Computed values

fourth transition state in the aqueous cleavage of the Si-Sb bond of SiF3-SbH2 (a cluster model of antimony-doped silicon) by F⁻, 3 further explicit waters, etchant at 1 mol/L, associative path; at this point: H transfer | B3LYP-D4/C-PCM | Si(central)–Sb(leaving) bond length 4.537 angstrom | imaginary-mode frequency νi (magnitude) 876 cm-1
second transition state in the aqueous oxidation of the Si-Sb bond of SiH2(OH)-SbH2 (a cluster model of antimony-doped silicon) by H2O2 with NH3, 3 further explicit waters, etchant at 1 mol/L, its parts already together, multistep oxidation; at this point: Si-Sb breaks | B3LYP-D4/C-PCM | Si(central)–Sb(leaving) bond length 3.711 angstrom | imaginary-mode frequency νi (magnitude) 49 cm-1